| Crystal | Symmetry | Case | Theory | Remark | Result | expt. |
|---|---|---|---|---|---|---|
| α-PbO2 | - | neutral interstitial hydrogen atom, 24-atom simulation cell, Pb-rich chemical potentials | PBEsol | - | energy of formation -1.54 eV | - |
| stishovite (SiO2) | P42/mnm | (100) surface, 10.6 Å film | non-SCC DFTB (tight binding) | - | surface energy per unit area 0.88 J/m2 | SiO2 (phase not stated): mean surface energy = 0.3 J/m² |
| Ni2PAsS2 | P21 | (001) surface, 5.6 Å film | PET-OMat-S (machine-learned potential) | - | surface energy per unit area 0.42 J/m2 | - |
| (001) ordered K0.8Na0.2Cl surface | I4/m | 6.1 Å slab | HSE06@PBE | - | computed E_g^dir 6.206 eV | - |
| TiW2 | P-3m1 | (11-20) surface, 6.7 Å film | PBE | - | workfunction 4.73 eV | - |
| ordered Cd0.25Hg0.75Te | P-43m | gallium dopant on a cadmium site, 1 in every 4 substituted | r2SCAN | doubtful | substitution energy 0.62 eV | - |
| GeBi2Te4 | R-3m | antimony dopant on a tellurium site (6-fold site), 1 in every 16 substituted | PET-OMat-S (machine-learned potential) | doubtful: it includes the strain energy of another functional's geometry | substitution energy 0.89 eV | - |
| ordered LiAl0.5Ga0.5C | P-4m2 | - | rev-vdW-DF2 | - | mean atomic volume 10.1 A^3/atom | - |
| brookite (TiO2) | - | (010) face, 4.6 Å slab | rigid-ion Morse (force field) | - | surface energy per unit area 1.71 J/m2 | TiO2 (brookite, Pbca): mean surface energy = 1 J/m² (calorimetry) |
| SnGeSSe | R3m | - | PET-OMat-S (machine-learned potential) | - | lowest ω_opt(Γ) (< 0 if imaginary) 62.68 cm-1 | - |
| Pt3TiSSe7 | Pm | neutral antisite sulfur on the platinum sublattice (next to 2 S and 4 Se), supercell of 24 atoms | LDA | doubtful: the average over energy may be far from the value at the Fermi level itself, and can even change the other way | DOS near E_F (about ±0.4 eV) 0.269 states/eV per atom | - |
| ordered W0.25Mo0.75N | P-6m2 | neutral nitrogen-site vacancy (next to 6 Mo), supercell of 32 atoms | rev-vdW-DF2 | - | DOS near E_F (about ±0.4 eV) 0.427 states/eV per atom | - |